DFT results

At the r2SCAN+SOC level, a substitutional Te impurity at the Se site in Rh2AgSe4 [I41/amd] (site fraction 1/16) shows a DOS near E_F (about ±0.4 eV) of 0.460 states/eV per atom.
At the PBEsol level, a substitutional Sn impurity at the Ti site in Ni3Sn-type Ti3In (site fraction 1/18) shows a DOS near E_F (about ±0.4 eV) of 1.214 states/eV per atom.
According to LDA, Zr4CuC2N [R-3m] has a DOS near E_F (about ±0.4 eV) of 0.524 states/eV per atom.
At the HSE06 level, MgCoGe [P4/nmm] shows a DOS near E_F (about ±0.4 eV) of 0.304 states/eV per atom.
At the r2SCAN level, a neutral vacant Mo site in WMoPt2 [P4/mmm] (32 atoms/cell) (remark: doubtful: the average over energy may be far from the value at the Fermi level itself, and can even change the other way) shows a DOS near E_F (about ±0.4 eV) of 0.707 states/eV per atom.
According to r2SCAN, TaCuGa2 [P4/mmm] has a DOS near E_F (about ±0.4 eV) of 0.208 states/eV per atom.
At the r2SCAN level, a substitutional Sn impurity at the Ir site in Ca5Ir3O12 [P-62m] (site fraction 1/6) shows a DOS near E_F (about ±0.4 eV) of 0.499 states/eV per atom.
At the GAM level, a neutral Zn vacancy (8-fold site) in Rh2PdZn3 [P4/mmm] (24-atom cell) shows a DOS near E_F (about ±0.4 eV) of 0.713 states/eV per atom.
According to LDA (VWN), LaPd4Al2 [I4/mmm] has a DOS near E_F (about ±0.4 eV) of 0.438 states/eV per atom.
According to r2SCAN+SOC, La substituting for Ta in C40 TaSi2 [P6422] (1 in 18) has a DOS near E_F (about ±0.4 eV) of 0.277 states/eV per atom.
At the SOGGA level, a neutral Ge-on-Si antisite (site 3 of 5) in Sn2Si5C2Ge5 [P1] (28 atoms/cell) shows a DOS near E_F (about ±0.4 eV) of 0.130 states/eV per atom.
At the AM05 level, O substituting for C (next to 2 Hf and 4 Zr) in HfZr6C2N5 [Imm2] (1 in 4) shows a DOS near E_F (about ±0.4 eV) of 0.287 states/eV per atom.
At the LDA level, V2Sn3Se10 [C2/m] shows a DOS near E_F (about ±0.4 eV) of 0.590 states/eV per atom, a spin polarization ratio near the Fermi energy of 44.10 % and a largest atomic spin magnetic moment of 0.883 μB.
At the HSE06 level, a substitutional In impurity at the Re site in a sheet of ZrReSe4 (site fraction 1/6) shows a DOS near E_F (about ±0.4 eV) of 0.281 states/eV per atom.
According to optPBE-vdW, a substitutional Co impurity at the Pd site in PtPdNi6 [P4/mmm] (site fraction 1/4) has a DOS near E_F (about ±0.4 eV) of 1.506 states/eV per atom, a spin polarization ratio near the Fermi energy of -54.94 %, a total spin moment m_s of the cell of 19.23 μB and a largest atomic spin magnetic moment of 1.821 μB.
According to AM05, Au substituting for Ag (site 3 of 3) in CoAg [P-3m1] (16.7% Au) has a DOS near E_F (about ±0.4 eV) of 0.859 states/eV per atom, a spin polarization ratio near the Fermi energy of -60.12 %, a total spin moment m_s of the cell of 9.505 μB and a largest atomic spin magnetic moment of 1.662 μB.
According to PBEsol+D3(BJ), a neutral vacant As site (3-fold site) in AlB3P2As2 [P3m1] (32 atoms/cell) has a DOS near E_F (about ±0.4 eV) of 0.095 states/eV per atom.
At the BEEF-vdW level, a substitutional Sb impurity at the Te site (site 4 of 4) in NbWMo2Te8 [P-6m2] (site fraction 1/32) (remark: doubtful: the cells may differ in a second way, such as a distortion that only some of them made, so their differences needn't come from the stated change) shows a DOS near E_F (about ±0.4 eV) of 0.455 states/eV per atom.
According to HSEsol, a neutral Sc-on-Pt antisite (site 1 of 3) in La2ScPt4Al3 [P-4m2] (30 atoms/cell) has a DOS near E_F (about ±0.4 eV) of 0.564 states/eV per atom.
According to r2SCAN+SOC, Hf3Ta2Ge3 [P63/mcm] has a DOS near E_F (about ±0.4 eV) of 0.485 states/eV per atom.
At the HSE06 level, Sc4Ga2CN [P-3m1] shows a DOS near E_F (about ±0.4 eV) of 0.297 states/eV per atom.
According to PBEsol, a substitutional vanadium impurity at the Ni site in FePt2Ni [P4/mmm] (site fraction 1/8) (remark: doubtful) has a DOS near E_F (about ±0.4 eV) of 0.950 states/eV per atom, a spin polarization ratio near the Fermi energy of -50.59 %, a total spin moment m_s of the cell of 33.82 μB and a largest atomic spin magnetic moment of 3.151 μB.
According to rSCAN, V2Mo2Al3 [R-3m] has a DOS near E_F (about ±0.4 eV) of 0.591 states/eV per atom.
According to mBEEF, HfCu4Al [F-43m] has a DOS near E_F (about ±0.4 eV) of 0.422 states/eV per atom.